Computed values

crystal, space group, theory, remark, mean electronic dielectric constant ε_∞, long-wavelength index of refraction (isotropic average)
Cs4RbCuO2Te, P4/mmm, PBEsol, doubtful, 3.792, 1.947
LiLa2AuO2Te2, P-4m2, PBEsol, doubtful, 8.829, 2.971